DFT results

The (101) surface of RuSn2 (I4/mcm) (4.2 Å film) was studied in DFT (PBEsol), where its mean NN distance equals 2.642 angstrom, its film thickness t from the outermost nuclear positions equals 2.443 angstrom and its shortest interatomic contact equals 2.641 angstrom.
A (11-20) slab of hcp Ru (P6_3/mmc) (t_film = 9.5 Å) was studied in DFT (PBE), where its mean NN distance equals 2.615 angstrom, its film thickness t from the outermost nuclear positions equals 7.972 angstrom and its shortest interatomic contact equals 2.608 angstrom.
The (100) surface of InAgTe2 (P-421m) (11.0 Å film) was studied in DFT (PBE), where its mean NN distance equals 2.749 angstrom, its film thickness t from the outermost nuclear positions equals 10.55 angstrom and its shortest interatomic contact equals 2.672 angstrom.
A two-dimensional (2D) nanosheet of BaSnPCl (R3m) (thickness of 2 layers) was studied in rev-vdW-DF2, where its mean NN distance equals 2.906 angstrom, its vertical height h between the lowest and highest atoms equals 13.21 angstrom and its mean interlayer distance equals 8.104 angstrom.
Within DFT (PBEsol), a (10-10) slab of TiWGe (P-62m) (t_film = 18.2 Å) is found to have a mean NN distance of 2.555 angstrom, a film thickness t from the outermost nuclear positions of 16.45 angstrom and a shortest interatomic contact of 2.459 angstrom.
A (001) slab of W3GeSi5 (C2) (t_film = 19.9 Å) was studied in DFT (PBEsol), where its mean NN distance equals 2.521 angstrom, its film thickness t from the outermost nuclear positions equals 17.93 angstrom and its shortest interatomic contact equals 2.426 angstrom.
A two-dimensional (2D) nanosheet of ZrSnSe4 (P2/m) (thickness of 2 layers) was studied in PBE+D3(BJ), where its mean NN distance equals 2.695 angstrom, its vertical height h between the lowest and highest atoms equals 9.294 angstrom and its mean interlayer distance equals 6.083 angstrom.
A thin (001)-oriented layer of Sc2InN3 (roughly 10 Å in thickness, a {110} face of the cubic parent, outermost scandium substituted with yttrium) was studied in DFT (PBEsol), where its mean NN distance equals 2.205 angstrom, its vertical height h between the lowest and highest atoms equals 8.135 angstrom and its separation between a replacement atom and the closest atom in the rest of the thin film equals 2.245 angstrom.
Within r2SCAN+D3(BJ), a two-dimensional (2D) nanosheet of ordered InSe0.75S0.25 (Cm) (1 layer thick) is found to have a mean NN distance of 2.600 angstrom, a vertical height h between the lowest and highest atoms of 5.378 angstrom, a lattice parameter along the a axis of 3.978 angstrom and a lattice parameter b of 6.884 angstrom.
Within DFT (PBEsol), a (001) slab of BiPO4 (Cmcm) (t_film = 14.4 Å) is found to have a mean NN distance of 1.678 angstrom, a film thickness t from the outermost nuclear positions of 13.16 angstrom and a shortest interatomic contact of 1.537 angstrom.
Within PBE+D3(BJ), a sheet of γ-InSe (R3m) (2 layers) is found to have a mean NN distance of 2.661 angstrom, a vertical height h between the lowest and highest atoms of 13.70 angstrom and a mean interlayer distance of 8.322 angstrom.
The (010) surface of MgAl5 (C2/m) (4.4 Å film) was studied in DFT (PBEsol), where its mean NN distance equals 2.812 angstrom, its film thickness t from the outermost nuclear positions equals 3.218 angstrom and its shortest interatomic contact equals 2.768 angstrom.